Calculated properties

## hydroxylated monoclinic HfO<sub>2</sub>(-111) slab carrying 2.3 terminal OH groups, 2.3 bridging OH groups and 2.3 H<sub>2</sub>O molecules per square nanometer of surface, surface Hf atom (bonded to 6 O, and to O of the adsorbate; 2.0 Å below the adsorbate-free surface's top heavy atom) beside intact adsorbed MeOH, surface coverage 0.76 nm⁻²
HSE06 ΔSCF on r²SCAN+rVV10 geometries results
remark: its lab check passed, but had no case like this; its calibration, in a metal, may not carry over; less sure for a transition metal in a compound
E<sub>B</sub>(Hf 4f7/2) (adsorbate-free surface E<sub>vac</sub> = 0, calibrated to one experimental line): 21.13 eV